Calculations on cubic Cu2 Mn1 Zn1 (Fm$\bar{3}$m) with r²SCAN yield a site moments (Mn) of 3.84 μB, a site moments (Cu) of 0.06 μB and a site moments (Zn) of -0.04 μB.
Calculations on rhombohedral Ge2 Ni3 S2 (R$\bar{3}$m) with r²SCAN (remark: metallic, and in good metals electrons carry most of the heat) yield a bulk over shear modulus of 2.25, a longitudinal sound speed of 4.78 km/s, a transverse sound speed of 2.53 km/s, a mean sound speed of 2.82 km/s, a Debye temperature of 345 K and a minimum lattice thermal conductivity of 0.92 W/(m K).